Simulation summary

According to HISS, a dangling bond on an As atom bonded to three Ga, near the HfO2–GaAs(110) interface (1.2 Å into the GaAs from interface 2, the lower (110) face of GaAs against HfO2, total charge 0, reaction: As• + H2O → As-OH + H) (remark: one path at one site in one model; the released atom ends up bonded, not free; an end point may not be fully relaxed; the path dips below its start; not checked against measurements) has an EIS relative to neutral DB + H2O(g) of -0.47 eV.

At the DFT (r2SCAN) level, threefold-coordinated Si atom bonded to two Si and one O, close to the HfO2/Si(001) interface (0.6 Å into the Si from interface 2, the lower (001) face of Si against HfO2, total charge 0, reaction: Si• + H2O → Si-OH + H) (remark: one path at one site in one model; the released atom ends up bonded, not free; the start was held apart, and is no minimum; the path dips below its start; not checked against measurements) shows an EIS relative to neutral DB + H2O(g) of -0.31 eV.

At the RPBE level, a germanium dangling bond with three silicon neighbors near the interface between SiO2 and relaxed Si0.75Ge0.25(001) (0.5 Å into the Si0.75Ge0.25 from interface 2, total charge 0, reaction: Ge• + H2O → Ge-OH + H) (remark: one path at one site in one model; the released atom ends up bonded, not free; the reactants have a lower arrangement; not checked against measurements) shows an EIS relative to neutral DB + H2O(g) of 0.50 eV.

At the HISS level, a Ge dangling bond backed by two Si and one Ge near the interface of SiO2 on relaxed Si0.5Ge0.5(001) (1.4 Å into the Si0.5Ge0.5 from interface 1, total charge 0, reaction: Ge• + H2O → Ge-OH + H) (remark: one path at one site in one model; the released atom ends up bonded, not free; not checked against measurements) shows an EIS relative to neutral DB + H2O(g) of 0.12 eV, a saddle-point energy relative to the neutral dangling bond and H2O at infinite separation of 1.92 eV and a final-state energy relative to the isolated neutral dangling bond and gas-phase H2O of 0.92 eV.